Computed values

BaSb3 in C2/m, P substituting for Sb (3-fold site), 1 in 24; DFT (r2SCAN); DOS within ~0.4 eV of EF: 0.156 states/eV per atom
tetragonal Ta3B2 in P4/mbm; BEEF-vdW; DOS within ~0.4 eV of EF: 0.289 states/eV per atom
orthorhombic YNiGa in Pnma, neutral missing Ga atom, 24-atom supercell; DFT (r2SCAN); DOS within ~0.4 eV of EF: 0.669 states/eV per atom
monoclinic HfZrVTe6 in Cm; rVV10; DOS within ~0.4 eV of EF: 0.539 states/eV per atom; spin polarization near the Fermi level: 52.55 %; max. atomic spin moment ms: 1.657 Bohr magnetons; mixing energy relative to Zr2VTe6 and Hf2VTe6 in the C2/m structure: -0.287 meV/atom
tetragonal MgAg2Cu in I-4m2, neutral Ag antisite on the Mg site, 36-atom supercell; DFT (PBEsol); DOS within ~0.4 eV of EF: 0.290 states/eV per atom
Sc4AsSbBi2 in P2/m, neutral Sc vacancy (next to 2 As, 3 Bi and 1 Sb), 32-atom cell; DFT (r2SCAN); DOS within ~0.4 eV of EF: 0.276 states/eV per atom
Mo2C in P-31m, Mg substituting for Mo, 1 in 18; DFT (PBEsol); DOS within ~0.4 eV of EF: 0.570 states/eV per atom
cubic Ti6Rh7Al16 in Fm-3m, Ge substitutional on Al (9-fold site), substituted fraction x = 1/16; MS1; DOS within ~0.4 eV of EF: 0.480 states/eV per atom
cubic RuRhAlSi in F-43m; DFT (PBEsol); DOS within ~0.4 eV of EF: 0.345 states/eV per atom
hexagonal Sc2ZrS3 in P6_3/mmc, neutral missing S atom (next to 6 Sc), 36-atom supercell; DFT (r2SCAN); DOS within ~0.4 eV of EF: 0.452 states/eV per atom
tetragonal TaNb2W5 in I4/mmm; DFT (r2SCAN); DOS within ~0.4 eV of EF: 0.515 states/eV per atom
trigonal TaNbC in P3m1, vanadium substitutional on Nb, doped with 16.7% vanadium; optB88-vdW; DOS within ~0.4 eV of EF: 0.413 states/eV per atom
monoclinic TiMo7 in P2/m, neutral missing Mo atom (site 1 of 4), 32-atom supercell; DFT (LDA); DOS within ~0.4 eV of EF: 0.719 states/eV per atom
orthorhombic Fe3B in Pnma; DFT (PBEsol); DOS within ~0.4 eV of EF: 1.018 states/eV per atom; spin polarization near the Fermi level: 7.23 %; max. atomic spin moment ms: 2.075 Bohr magnetons
monoclinic CuIn2S2Se2 in C2, neutral Se antisite on the Cu site, 35-atom supercell; r2SCAN+D3(BJ)-ATM; DOS within ~0.4 eV of EF: 0.506 states/eV per atom
orthorhombic Sn3Ge2 in F222, Sb substitutional on Sn (site 2 of 3), substituted fraction x = 1/18; r2SCAN+SOC; DOS within ~0.4 eV of EF: 0.171 states/eV per atom